Compound & Space group & System & Method & Remark & m$_h$* (harmonic average over directions) [mₑ] \\
\hline
C$_3$HClTe$_3$ & P2$_1$/c & at 2 gigapascals & rVV10 & - & 1.077 \\
double perovskite Ba$_2$YSbO$_6$ & - & +2.25% shear deformation between [110] and [001] & HSE06 & doubtful & 1.326 \\